Compound  Space group  Method  Mean density of states in a window of roughly ±0.2 eV centred on E_F [states/eV per atom]  Mean carrier speed at the Fermi energy [10⁵ m/s]
NiAuSn2  No. 164  HSE  0.356  9.410